Calculated properties

compound & space group & functional & remark & result \\
\hline
tetragonal Al$_{6}$Fe$_{5}$ & No. 139 & r2SCAN & - & largest atomic moment 2.23 μB; magnetisation 0.00 T; size of the spin polarisation at Fermi level 0.00 %; lead of parallel spins over the best other order -62 meV per magnetic atom \\
2H-tantalum ditelluride & - & r2SCAN+rVV10 & the magnetic order is undecided & largest atomic moment 0.45 μB; magnetisation 0.00 T; size of the spin polarisation at Fermi level 0.00 %; lead of parallel spins over the best other order 0.0 meV per magnetic atom \\
Hg3Cd8CrTe12 & P1 & r2SCAN+rVV10 & the magnetic order is undecided & largest atomic moment 3.63 μB; magnetisation 0.06 T; lead of parallel spins over the best other order 1 meV per magnetic atom \\
triclinic Ga$_{4}$La$_{3}$Ba$_{5}$O$_{16}$ & No. 1 & r2SCAN+rVV10 & the magnetic order is undecided & largest atomic moment 0.11 μB; magnetisation 0.03 T; size of the spin polarisation at Fermi level 79 %; lead of parallel spins over the best other order 3 meV per magnetic atom \\
tetragonal Co$_{8}$Fe & No. 139 & r2SCAN & - & largest atomic moment 2.93 μB; magnetisation 2.07 T; size of the spin polarisation at Fermi level 59 %; lead of parallel spins over the best other order 175 meV per magnetic atom \\
hexagonal InRhCe & No. 189 & r2SCAN & the magnetic order is undecided & largest atomic moment 0.84 μB; magnetisation 0.16 T; size of the spin polarisation at Fermi level 52 %; lead of parallel spins over the best other order 1 meV per magnetic atom \\
SrW2O6 & Pnma & HSE06 & - & largest atomic moment 0.23 μB; magnetisation 0.10 T \\
orthorhombic Mo$_{16}$PtMg$_{7}$O$_{32}$ & No. 42 & r2SCAN+U & - & largest atomic moment 1.72 μB; magnetisation 0.00 T \\
cubic lanthanum & No. 229 & r2SCAN & - & largest atomic moment 0.34 μB; magnetisation 0.17 T; size of the spin polarisation at Fermi level 37 %; lead of parallel spins over the best other order 19.4 meV per magnetic atom \\
tetragonal Cu$_{3}$Ni$_{2}$Li & No. 99 & r2SCAN+rVV10 & the magnetic order is undecided & largest atomic moment 0.67 μB; magnetisation 0.21 T; size of the spin polarisation at Fermi level 44 %; lead of parallel spins over the best other order 2 meV per magnetic atom \\
tetragonal Sn$_{2}$Fe$_{5}$B & No. 140 & r2SCAN & - & largest atomic moment 2.59 μB; magnetisation 1.32 T; size of the spin polarisation at Fermi level 46 %; lead of parallel spins over the best other order 15 meV per magnetic atom \\
monoclinic Ni$_{8}$Co$_{3}$ & No. 12 & r2SCAN & - & largest atomic moment 2.00 μB; magnetisation 1.14 T; size of the spin polarisation at Fermi level 69 %; lead of parallel spins over the best other order 32 meV per magnetic atom \\